Calculated properties

AM05 run on NaHgBiBr3Cl3 in No. 1 finished: computed bandgap = 2.94 eV
DD-RSH-CAM run on CsIBr2 in P63/mmc finished: computed bandgap = 5.20 eV